Within PET-OMat-S (machine-learned potential), a neutral Au antisite on the Sb site (AuSb) in aurostibite (AuSb$_{2}$) (24-atom cell, Au-rich) is found to have a ΔE$_{f}$ of 0.4 eV.

WB4 (Immm) was studied in DFT (PBEsol), where its unit cell dimension a equals 2.957 Å, its unit-cell parameter b equals 4.952 Å and its unit-cell parameter c equals 5.773 Å.

An isolated sheet of SnPtS$_{4}$ (C2/m, no. 12) (1 layer) was studied in PBE0@PBE, where its calculated energy gap equals 2.7 eV.

Within DFT (PBEsol), the Ti$_{2}$GeSi$_{3}$(100) surface (C2, no. 5) (8.4 Å film) is found to have an E$_{vac}$ − E$_{F}$ of 4.3 eV.

Within DFT (PBEsol), the AuInTe$_{2}$(11$\bar{2}$0) surface (P3m1, no. 156) (6.8 Å film) is found to have a surface formation energy of 0.2 J/m^2.

Within DFT (PBEsol), the (001) surface of η-AuSn4 (Ccce) (10.0 Å film) (remark: doubtful) is found to have a DOS within ~0.2 eV of E$_{F}$ of 0.466 states/eV per atom.

Ge$_{4}$SOSeTe (Pm, no. 6) was studied in r2SCAN+rVV10 (remark: doubtful), where its m$_{e}$* equals 0.76 m_e.

Within PET-MAD-S 1.6 (machine-learned potential), the Nb$_{3}$CN$_{2}$(001) surface (Immm, no. 71) (9.4 Å film) is found to have a surface formation energy of 2.0 J/m^2.

Within DFT (r2SCAN), AgBiCrMoO$_{8}$ (I$\bar{4}$, no. 82) (remark: doubtful) is found to have a hole conductivity effective mass (directional harmonic mean) of 6.512 m_e.

Within DFT (PBE), a (11-20) film of YGa2 (about 8 Å thick, with Li for the outermost Ga) is found to have an E$_{vac}$ − E$_{F}$ of 3.4 eV.

Mg replacing Mn (MgMn) in Heusler Ni$_{2}$MnSn (Fm$\bar{3}$m, no. 225) (25% Mg) was studied in DFT (PBE), where its DOS within ~0.4 eV of E$_{F}$ equals 0.587 states/eV per atom, its spin polarization ratio near the Fermi energy equals -17.39 %, its total spin moment per cell equals 11.59 Bohr magnetons and its maximum local spin moment equals 3.418 Bohr magnetons.

Al2InGaSb4 (P-42m) was studied in DFT (r2SCAN), where its m$_{e}$* equals 0.13 m_e.